an O vacancy with 2 N in place of 2 O beside it near the interface of amorphous HfO2 on amorphous SiO2, 0.3 Å into the amorphous HfO2 from interface 1 | HISS (remark: one site in one model; a metastable level in HSE06; includes a wider rearrangement of the stack; the same calculation in HSE06 missed its lab check) | Et − Ev (+1/0), a-HfO2 1.98 eV | Et − Ev (0/-1), a-HfO2 5.95 eV | Et − Ev (-1/-2), a-HfO2 4.81 eV
oxygen interstitial near the heterointerface of an amorphous HfO2 film on amorphous Al2O3, z = 5.1 Å into a-Al2O3 (z = 0 at interface 2), nearest bonded atoms 2 O at q = +2 and 3 Al at q = -2 | HISS (remark: one site in one model; a metastable level in HSE06; the defect moves or rebonds away from this site; its depth differs with its charge; the same calculation in HSE06 missed its lab check) | Et − Ev (+1/0), a-HfO2 1.02 eV